Simulation summary

- Ga8SbAs7 in F-43m: HSE06 with spin-orbit coupling energy gap E$_{g}$ from HSE06 with spin-orbit interaction 0.76 eV, E$_{inv}$ (HSE06, negative for inverted bands) 0.76 eV
- In$_{2}$GeSe in I-42d: HSE06 with spin-orbit coupling energy gap E$_{g}$ from HSE06 with spin-orbit interaction 0.32 eV, E$_{inv}$ (HSE06, negative for inverted bands) 0.34 eV
- Ge$_{2}$Te$_{3}$ in P-31m: HSE06 with spin-orbit coupling energy gap E$_{g}$ from HSE06 with spin-orbit interaction 0.00 eV, topological bandgap E$_{g}$,topo (HSE06) 0.00 eV
- CdPo in F-43m: HSE06 with spin-orbit coupling energy gap E$_{g}$ from HSE06 with spin-orbit interaction 0.00 eV, E$_{inv}$ (HSE06, negative for inverted bands) -0.71 eV
- antiperovskite Ca$_{3}$SnO in Pm-3m: HSE06 with spin-orbit coupling energy gap E$_{g}$ from HSE06 with spin-orbit interaction 0.24 eV, E$_{inv}$ (HSE06, negative for inverted bands) 0.24 eV
- TlPbSe$_{2}$ in Pmmn: HSE06 with spin-orbit coupling energy gap E$_{g}$ from HSE06 with spin-orbit interaction 0.00 eV
- ScAsTe in Pnma: HSE06 with spin-orbit coupling energy gap E$_{g}$ from HSE06 with spin-orbit interaction 0.45 eV, E$_{inv}$ (HSE06, negative for inverted bands) 0.55 eV
- Ca$_{3}$SnSe$_{4}$ in R-3m: HSE06 with spin-orbit coupling energy gap E$_{g}$ from HSE06 with spin-orbit interaction 2.00 eV, E$_{inv}$ (HSE06, negative for inverted bands) 2.00 eV, topological bandgap E$_{g}$,topo (HSE06) 0.00 eV